Calculations on SrCaAg2Au2Si4 (#21) with DFT-PBEsol yield an atomic volume of 19 Å3/atom.
Calculations on SnGeSi6 (Pmm2) with DFT (LDA) yield an atomic volume of 22 Å3/atom.
Calculations on CuHgAl4 (P4/mmm) with DFT (LDA) yield an atomic volume of 17 Å3/atom.
Calculations on Ca3Al2Te6 (#146) with DFT (LDA) yield an atomic volume of 35 Å3/atom.